First-principles data

Calculations on monoclinic CdHg₃Mg₄S₂Se₆ [Cm, monoclinic] (-2% uniaxial strain along [010]) with GW (G0W0@r2SCAN) yield a theoretical smallest valence-to-conduction band gap at the same k-point of 1.098 eV.

Calculations on monoclinic Si₄H₈N₂S₂ [C2/c, monoclinic] with HSE yield a theoretical smallest valence-to-conduction band gap at the same k-point of 4.824 eV.